Simulation summary

At the r²SCAN level, vacancy-mediated migration of silicon in Ru2Al3 [I4/mmm] (substituting for Al, as a complex with a vacant Al site) shows a Bader charge of Si in the lowest-energy configuration of 0.07 e, a Si magnetic moment in the lowest-energy configuration of 0 μB, a relaxation volume in the lowest-energy state of -8.5 Å^3, a nearest silicon-ruthenium separation in the lowest-energy state of 2.41 angstrom and a nearest silicon-aluminum separation in the lowest-energy state of 2.67 angstrom. At the r²SCAN level, an O atom (bonded to 2 In and 1 Ga; 3.27 Å from the defect) at an O vacancy (charge 0; the missing O was bonded to 1 In and 2 Ga; nearest metals Ga at 1.7 Å, In at 1.8 Å, Ga at 2.4 Å, Ga at 3.4 Å and Ga at 3.4 Å) in a-In-Ga-O (cation ratio In:Ga = 1:2) (remark: not checked against measurements; a learned potential made the glass; it may ionize in a larger cell; with the core hole its sign may differ) shows an initial-state contribution to the O 1s binding energy shift from the average over O atoms in the defect-free film of -0.36 eV and an initial-state ΔBE(O 1s) vs. the same atom without the defect of -0.03 eV. At the r²SCAN level, the interstitial-interstitial C–H complex in metallic rhodium (Rh) [Fm-3m] (108-site supercell, C–H distance 4.67 Å, no shared host neighbors, C coordinated by 6 Rh and H by 6 Rh) (remark: not checked against measurements) shows an Eb (positive if bound) of -0.014 eV. According to transition-state theory on r2SCAN+rVV10, the reaction As-As + H2 → As-H + H-As of one molecule with one As-As bond in As2Se3 with an amorphous structure (at one 2.51 Å bond picked for a low transition state and as typical, with the attacked As bonded to 1 Se and 2 As, and the leaving As to 2 Se and 1 As at angles of 89° and 107° to the bond) (remark: not checked against measurements; a learned potential made the glass; other bonds change too; no tunnelling or back reaction) has a log10(A/s⁻¹) at 900 °C (ZPE term included in A) of 11.7. At the r2SCAN on HSE06 geometries level, a complex of manganese incorporated on the gallium sublattice and lithium incorporated on the gallium sublattice in gallium(III) nitride (GaN) (charge -2, spin 2, about Cs symmetry, nucleus: Mn with 4 N at 1.85 to 2.04 Å, part of the defect and with the most spin) (remark: not checked against measurements) shows a CQ(⁵⁵Mn) of -13.0 MHz. At the HSE06 on r2SCAN geometries level, an O atom (bonded to 2 In and 1 Zn at 1.93 to 2.14 Å) in a-In-Zn-O (cation ratio In:Zn = 5:1) (pristine, quenched model 4) (remark: such values missed their lab check; a learned potential made the glass) shows a C_Q (e²qQ/h) of ¹⁷O of 1.93 MHz. At the harmonic transition-state theory on r2SCAN+rVV10//rev-vdW-DF2 level, MoO2Cl* dissociation into MoO2* and Cl* on Si-terminated Mo3Si(110) with 8.9 preadsorbed O atoms per nm² (simulation cell of 1.35 nm² in the surface plane) (remark: the same calculation in rev-vdW-DF2 missed its lab check on clean surfaces' barriers; the surface itself rearranges; the layer rearranges into a higher form than its reference, and a lower one may exist; the layer has a lower arrangement that the search missed) shows a log10 of the forward rate coefficient in s⁻¹ at 200 °C of 1.8, a log10 of the forward rate coefficient in s⁻¹ at 300 °C of 3.7 and a log10 of the forward rate coefficient in s⁻¹ at 400 °C of 4.9. At the LAK on r2SCAN geometries level, an O atom (bonded to 3 In and 1 Ga; 3.17 Å from the defect) at an O vacancy (charge 0; the missing O was bonded to 2 In and 1 Ga; nearest metals In at 1.6 Å, Ga at 1.7 Å, In at 2.6 Å, In at 3.3 Å and In at 3.6 Å) in a-In-Ga-O (cation ratio In:Ga = 2:1) (remark: such values missed their lab check; a learned potential made the glass) shows a C_Q (e²qQ/h) of ¹⁷O of 1.01 MHz. According to rev-vdW-DF2, an ordered monolayer of the amine C8H19N (R-NH2 → RNH2*, R = octyl) on bare WC(0001), ending in W (remark: not checked against measurements; a small difference, which magnifies errors) has a reaction energy per additional molecule as coverage goes from 3.90 to 4.55 nm⁻² (negative if favourable) of -1.6 eV and a reaction energy per additional molecule as coverage goes from 4.55 to 5.47 nm⁻² (negative if favourable) of -0.9 eV. According to r²SCAN, Ag on Al's site in α-Al2O3 [R-3c] (net spin 1 μB at charge -1 and 0 μB at charge -2) (remark: this method missed its lab check) has an E(-1/-2) - E_VBM of 3.12 eV and an E_CBM - E(-1/-2) of 4.03 eV. According to RPBE//r2SCAN+rVV10, the reaction O-H* + Ta(NtBu)(NMe2)3 → O-Ta(NtBu)(NMe2)2* + HNMe2 (first ligand exchange) on α-cristobalite SiO2(101) with a single-silanol density of 4.9 nm⁻² (periodic cell with a 1.63 nm² cross section) (remark: r2SCAN+rVV10 missed its lab check on barriers; a barrierless path may exist; a lower path may exist) has an activation energy Ea measured from the adsorbed state of 0.23 eV, an energy of the transition state with respect to the infinitely separated reactants of 0.46 eV, a transition-state energy relative to the adsorbed products of 0.81 eV and an overall kinetic barrier (largest E_later − E_earlier over all pairs of states, counting desorption) of 0.46 eV. At the HSE06 on r2SCAN geometries level, an O atom (bonded to 2 In and 3 Zn; to 1 In and 3 Zn without the defect; 3.26 Å from the defect) at interstitial H (charge -1; as H on metal; nearest metals Zn at 1.7 Å, In at 1.9 Å, Zn at 2.6 Å, In at 3.2 Å and In at 3.3 Å) in amorphous InGaZnO_x (In/Ga/Zn molar ratio 5/1/3) (remark: such values missed their lab check; a learned potential made the glass; usually not the lowest form at this charge; includes a lasting rearrangement of the glass) shows a C_Q (e²qQ/h) of ¹⁷O of 2.07 MHz. At the r2SCAN+rVV10 level, non-polar orthorhombic (Pbcn) HfO2 with Pr on 6.25% of the cation sites and compensating vacancies on 1.56% of the O sites (stress-free, one quasi-random Hf30Pr2O63 cell) (remark: not checked against measurements) shows an energy relative to the polar orthorhombic Pca2_1 phase of 80.3 meV per formula unit. At the RPBE level, the Ti vacancy on Si/Ti-terminated C54 TiSi2(100) (simple bulk cut, cell setting with c > b > a) (remark: not checked against measurements; may depend on the cell's size; may not be converged with the cell's size; this ideal face wouldn't be stable in equilibrium) shows an effective energy of formation at 300 °C with respect to the bulk stoichiometric crystal of -1.13 eV. According to rev-vdW-DF2 with spin-orbit coupling, a bilayer of H-WSeTe (Se-W-Te from the bottom) on H-WSeTe (Te-W-Se from the bottom) in AbA BaB stacking (atomic planes listed from the bottom, A/B/C for anions and a/b/c for cations) (remark: not checked against measurements) has a calculated band gap of 0.77 eV. According to HSE, S on Ge's site next to a vacancy of Ge in diamond-cubic Ge [Fd-3m] (in its lowest form at each charge) has a minimum eigenvalue of the elastic dipole tensor P(q = -1), electron chemical potential at the VBM (positive for a defect that expands the host) of -15.1 eV, an intermediate principal double-force moment of the defect (elastic dipole, positive = expansive), charge -1, Fermi level at the top of the valence band of -6.3 eV and a maximum principal elastic dipole, charge -1, EF − E_VBM = 0 (positive for expansion) of -1.3 eV. According to HSE06 on r2SCAN geometries, a Zn atom (bonded to 4 O; 3.19 Å from the defect) at an O vacancy (charge +2; the missing O was bonded to 1 Ga and 3 Zn; nearest metals Zn at 1.8 Å, Zn at 2.1 Å, Zn at 2.3 Å, Ga at 2.5 Å and Zn at 3.2 Å) in a-Ga-Zn-O (cation ratio Ga:Zn = 1:5) (remark: such values missed their lab check; a learned potential made the glass) has a nuclear quadrupole coupling constant C_Q of ⁶⁷Zn of 36.0 MHz. At the ωB97M-V/SMD//B3LYP-D4 level, the aqueous cleavage of the Sn-O bond of Sn(CH3)(OH)2-OSn(OH)2CH3 (a cluster model of a tin-oxo resist) by two HF (1 M pre-complexed etchant, +3 explicit H2O, new metal-ligand bond forms first) (remark: this method missed its lab check; includes the metal's uptake of water; the metal may hold too few waters; forms with a further bridge, which can be much lower, were left out) shows a ΔE_elec of TS1 (Sn–F formation, H transfer) vs. separated reactants of -92.6 kJ/mol, an electronic energy of INT1 (scissile bond intact, new group other than water bound to the metal) relative to the isolated reactants of -133.7 kJ/mol, an Eel(TS2) − Eel(separated reactants) for Sn-F bond formation and H transfer of -122.5 kJ/mol, a ΔEel of INT2 vs. separated reactants (scissile bond intact, new non-aqua ligand on the metal) of -164.1 kJ/mol and a ΔE(TS3, Sn–O cleavage) relative to isolated reactants of -134.0 kJ/mol. According to r2SCAN+rVV10, the reaction Si-O + HBr → Si-Br + H-O of one molecule with one Si-O bond in borophosphosilicate glass with three B and two P to 14 Si (modelled as Si28B6P4O75) (at one 1.62 Å bond picked for a low transition state, with the attacked Si bonded to 4 O, and the leaving O to 1 B and 1 Si at an angle of 123° to the bond) (remark: the glass is a bond-switching model) has a zero-point vibrational energy correction for the pre-reactive complex with respect to the separated molecule and glass of 0.05 eV. At the DD-PBE0 on HSE06 geometries level, a complex of the oxygen vacancy and tungsten incorporated on the hafnium sublattice in monoclinic hafnium dioxide (charge -1, spin 3/2, on the O site with 3 Hf at a mean 2.08 Å, about C1 symmetry, nucleus: O with 1 W at 2.02 Å and 2 Hf at 2.02 to 2.09 Å, 2.02 Å from the atom with the most spin) shows a Fermi contact hyperfine coupling a_iso of ¹⁷O of 1.32 MHz, an A_dip(¹⁷O) (A∥ = A_iso + 2A_dip) of 1.95 MHz, a ¹⁷O quadrupolar coupling constant CQ of -1.86 MHz and a Voronoi spin population of the atom of 0.120 electrons. At the PBEsol ΔSCF on HSE06 geometries level, an O atom (bonded to 2 Ge at 1.74 to 1.77 Å with an angle of 129°; 4.2 Å from the defect's centre; at the interface) at a Ge dangling bond (backed by three Ge) (charge -1; 1.1 Å into the Ge from the interface) in a stack of GeO2/Ge(001) (remark: atoms' shifts narrowly missed their lab check; one small model of the interface) shows an O 1s binding energy shift relative to the average inside the defect-free amorphous GeO2 of -0.91 eV, an initial-state term of the O 1s XPS chemical shift, measured from the mean peak position within the amorphous GeO2 layer of the model without the defect of -0.29 eV and a final-state contribution to the O 1s core-level shift relative to the mean line inside defect-free amorphous GeO2 of -0.62 eV. According to RPBE//r2SCAN+rVV10, the reaction Al(acac)* + F* + Hacac(g) → Al(acac)2* + HF(g) at a top Al atom (originally bonded to 6 F) on 6-fold site of α-AlF3(01-12) (lateral cell area of 1.92 nm²) (remark: not checked against measurements; a state may be metastable) has an energy of reaction for ligand uptake of 1.65 eV. At the ωB97M-V//ωB97X-D3(BJ) level, the gas-phase protolysis WCl3F2 + HF → WCl2F3 + HCl (remark: this method missed its lab check on transition metals' reaction enthalpies; strong spin-orbit coupling is left out) shows an enthalpy change from reactants to products at 298 K of -10.6 kJ/mol, a Gibbs free energy of reaction at 100 °C and 1 bar of -14.4 kJ/mol, a Gibbs free energy of reaction at 200 °C and 1 bar of -15.5 kJ/mol, a Gibbs free energy of reaction at 300 °C and 1 bar of -16.6 kJ/mol and a Gibbs free energy of reaction at 400 °C and 1 bar of -17.8 kJ/mol. At the r2SCAN on HSE06 geometries level, Ti on Hf's site next to a vacancy of Si in HfSiO4 [I41/amd] (charge -3, spin 1/2, about Cs symmetry, nucleus: Si with 4 O at 1.62 to 1.63 Å, 3.72 Å from the atom with the most spin) (remark: the isotropic part lacks core polarization) shows a ²⁹Si isotropic hf coupling (Axx + Ayy + Azz)/3 of -28.9 MHz and an A_dip(²⁹Si) (A∥ = A_iso + 2A_dip) of -3.09 MHz. According to HSE, tungsten incorporated on the hafnium sublattice in ordered Hf0.5Zr0.5O2 [Pc] (polar orthorhombic phase, Hf and Zr in alternate (001) planes, charge +1, spin 1/2, about C1 symmetry, nucleus: Hf with 7 O at 2.02 to 2.26 Å, 3.79 Å from the atom with the most spin) (remark: hardly checked against measurements for such a metal; the isotropic part lacks core polarization) has a principal component of A(¹⁷⁷Hf) with the smallest absolute value of 1.58 MHz, an intermediate-magnitude principal value of the ¹⁷⁷Hf hyperfine tensor of 1.73 MHz and a principal component of A(¹⁷⁷Hf) with the largest absolute value of 2.32 MHz. At the ωB97M-V//r2SCAN+rVV10 level, the reaction Zr(NMe2)3* + F* + Ga(NMe2)3(g) → Zr(NMe2)4* + GaF(NMe2)2(g) at a top Zr atom (originally bonded to 6 F) on (-111) face of β-ZrF4 (lateral cell area of 1.80 nm²) (remark: not checked against measurements; a state may be metastable) shows an energy of reaction for ligand uptake of 0.61 eV. At the harmonic transition-state theory on rev-vdW-DF2 level, the reaction CH3CH2I* → CH2CH2I* + H* on Ir(111) precovered with 11.6 F per nm² (1.03 nm² cell) (remark: this method missed its lab check on clean surfaces' barriers) shows a log10 of the forward rate coefficient in s⁻¹ at 200 °C of 2.5, a log10 of the forward rate coefficient in s⁻¹ at 300 °C of 4.1, a log10 of the forward rate coefficient in s⁻¹ at 400 °C of 5.2 and a log10 of the site-normalized backward rate constant in s⁻¹ at unit coverages, 300 °C of 4.5. At the HSE06 ΔSCF on r2SCAN geometries level, an In atom (with a share of the trapped electrons; neighbours O at 2.07, 2.12 and 2.13 Å; nearest metal In at 2.86 Å; 1.89 Å from the defect) at an O vacancy (charge 0; the missing O was bonded to 2 In and 2 Zn; nearest metals In at 1.9 Å, In at 1.9 Å, Zn at 2.2 Å, Zn at 2.3 Å and Ga at 3.4 Å) in non-crystalline InGaZnO4 formed by cooling at 3 kelvin per picosecond (remark: not checked against measurements; a learned potential made the glass) shows an In 3d BE shift vs. mean In BE of the defect-free film of -0.05 eV. According to r2SCAN+rVV10, a surface O atom (bonded to H and Si, and to Ti of the adsorbate; donating an H bond to O; level with the adsorbate-free surface's top heavy atom) beside intact adsorbed TiBr4 on Si(100)-(2×1), with one OH and one H on each dimer, and every OH on the same side of the row (coverage 0.85 per nm²) (remark: the surface is metastable, as it has a lower form) has a d_O-H of 0.98 angstrom, a d_O-Si of 1.73 angstrom, an O(surface)-Ti(adsorbate) bond distance of 2.17 angstrom and a length of the hydrogen bond donated to oxygen, measured between H and the acceptor of 1.96 angstrom. According to r²SCAN, an O atom (bonded to 2 In, 1 Ga and 1 Zn; 3.01 Å from the defect) at an O vacancy (charge 0; the missing O was bonded to 2 In and 2 Ga; nearest metals Ga at 1.6 Å, In at 1.8 Å, In at 2.5 Å, Ga at 2.8 Å and Zn at 2.9 Å) in amorphous InGaZnO_x (In/Ga/Zn molar ratio 2/3/1) (remark: such values missed their lab check; a learned potential made the glass; the sign means little, as η is near 1) has a C_Q (e²qQ/h) of ¹⁷O of -2.31 MHz and an asymmetry parameter η of the electric field gradient tensor of 0.97. At the harmonic transition-state theory on RPBE//rev-vdW-DF2 level, SiH3CH3(ads) → SiH2CH3(ads) + H(ads) on Si-terminated CoSi2(111), PF3-precovered at 1.8 nm⁻² (simulation cell of 1.12 nm² in the surface plane) (remark: the reactant is unbound in this method, so this means little) shows a log10 of the forward rate coefficient in s⁻¹ at 200 °C of 4.8, a log10 of the forward rate coefficient in s⁻¹ at 300 °C of 6.0 and a log10 of the forward rate coefficient in s⁻¹ at 400 °C of 6.8. At the PBEsol + Landauer transport level, W_Al substitutional defect at the θ-CuAl2 (211) twin interface (solute concentration per unit boundary area: 2.71 nm⁻²) (remark: the same calculation in r2SCAN missed its lab check on pure metals' clean boundaries; may include another fault beside the boundary; may not be converged) shows an additional specific resistance due to the solute of 0.327 fΩ m², a RA product of 1.19 fΩ m², a mean electron reflectance of 54.1 % and a Landauer conductance divided by cross-sectional area of 0.4532 ×10¹⁵ S/m².